DFT results

With DFT-PBEsol, we obtain for interstitial oxygen in an m-HfO2(010) stack contacted on both sides by Mo(110) electrodes (interface 1, 3.4 Å on the electrode side, density per area 9.4×10¹³ cm⁻²) (remark: one site in one model) a Bader charge of the O atom of -1.23 e.

With r2SCAN+rVV10, we obtain for interstitial O in alpha-GeSe [Pnma] a Bader charge of the O atom (defect charge 0) of -1.26 e and a Bader charge of the O atom (defect charge -2) of -1.29 e.

Calculations on interstitial O in GeAsSe [Pnna] with r2SCAN+rVV10 yield a Bader charge of the O atom (defect charge 0) of -1.21 e and a Bader charge of the O atom (defect charge -2) of -1.25 e.

With DFT-PBEsol, we obtain for O-substituted N site in an a-HfO2 stack with TiN(111) electrodes on both sides and 5.2 more O per square nanometre (within the electrode, d = 3.6 Å from interface 1, site with 6 Ti bonds, 8.6×10¹³ cm^-2) (remark: one site in one model) a Bader charge of the O atom of -1.39 e.

With r2SCAN+rVV10, we obtain for an O_{Se} center in γ-InSe (substitutional site 3a, coordination number 3 with In ligands, mean bond length at the site 2.65 Å) a Bader charge of the O atom (defect charge 0) of -1.25 e.

With DFT-PBEsol, we obtain for O interstitial in an W(110)-electroded amorphous Al2O3 stack (interface 1, 3.5 Å on the electrode side, density per area 8.8×10¹³ cm⁻²) (remark: one site in one model) a Bader charge of the O atom of -1.29 e.

Calculations on an O_{S} center in cubic CdS [F-43m, cubic] with DFT-r2SCAN yield a Bader charge of the O atom (defect charge 0) of -1.20 e.

Calculations on O-substituted N site in an a-Al2O3 stack with TiN(001) electrodes on both sides and 5.2 more O per square nanometre (electrode plane in contact with the oxide, interface 1, first shell of 5 Ti, defect coverage 8.6×10¹³ cm⁻²) with DFT-HSE06 (remark: one site in one model) yield a Bader charge of the O atom of -1.41 e.

Calculations on interstitial oxygen in an m-HfO2(010) stack contacted on both sides by W(110) electrodes (interface 1, 2.5 Å on the electrode side, density per area 9.4×10¹³ cm⁻²) with DFT-PBEsol (remark: one site in one model) yield a Bader charge of the O atom of -1.28 e.

Calculations on a neutral O atom on N's site in H-covered GaN(000-1) (H on three top atoms in four, 1.05 nm² cell) with r2SCAN+rVV10 (remark: the polar slab has an unscreened field) yield a Bader charge of the O atom (in the top atomic layer (a covered site)) of -1.31 e, a Bader charge of the O atom (in the third atomic layer) of -1.35 e and a Bader charge of the O atom (in the fifth atomic layer) of -1.35 e.

With DFT-r2SCAN, we obtain for an O_{i} center in YAl3N4 [Cm, monoclinic] (ordered alloy) a Bader charge of the O atom (defect charge 0) of -1.12 e and a Bader charge of the O atom (defect charge -2) of -1.67 e.

Calculations on an O_{N} center in Al7BN8 [Cm, monoclinic] (ordered alloy structure, 2a position with a local environment of 1 B and 3 Al, site–neighbour distances averaging 1.83 Å) with DFT-r2SCAN (remark: this charge state isn't settled; may be far off, from a poor partition) yield a Bader charge of the O atom (defect charge -1) of -1.76 e.

With DFT-r2SCAN, we obtain for an O_{N} center in wurtzite AlN [P6_3mc, hexagonal] a Bader charge of the O atom (defect charge +1) of -1.79 e and a Bader charge of the O atom (defect charge -1) of -1.82 e.